When H₂O* → OH* + H* on Cp-precovered Ru(101̄5) (1.8 Cp/nm²) (1.69 nm² cell) is calculated with optB88-vdW//rev-vdW-DF2 (remark: the same calculation in rev-vdW-DF2 missed its lab check on clean surfaces' barriers; the clean surface's cell may differ in width), the coverage-induced shift of the transition-state energy from its clean-surface value, both relative to the gas phase is 0.25 eV.